Calculated properties

compound  system  theory  remark  segregation energy from its most stable site in bulk Mo (negative if bound) (most stable site) [eV]
Mg at the Σ13 (510)[001] symmetric tilt grain boundary in bcc Mo  1.32 solute atoms per nm²  DFT (PBEsol)  the same calculation in r2SCAN missed its lab check  -0.77